Computed values

r²SCAN+rVV10 predicts that rhombohedral RbAsF6 (R-3) has a crystallographic density D_x of 3.98 g/cc, an energy above the convex hull of competing phases of -273 meV atom⁻¹ and an E_coh of 3.85 eV atom⁻¹.
r²SCAN+rVV10 predicts that monoclinic Na2ZrGeSe4 (P2/m) has a crystallographic density D_x of 4.71 g/cc, an energy above the convex hull of competing phases of 24 meV atom⁻¹ and an E_coh of 4.08 eV atom⁻¹.
r²SCAN gives hexagonal yttrium iron bromide Y2Fe2Br (P6_3/mmc) a crystallographic density D_x of 5.65 g/cc, an energy above the convex hull of competing phases of 42 meV atom⁻¹, an E_coh of 4.34 eV atom⁻¹ and a density of states at the Fermi energy of 0.36 per eV per atom.
r²SCAN+rVV10 predicts that monoclinic CuZnAlCrSe4 (C2) has a crystallographic density D_x of 4.89 g/cc, an E_coh of 3.67 eV atom⁻¹ and a density of states at the Fermi energy of 0.136 per eV per atom.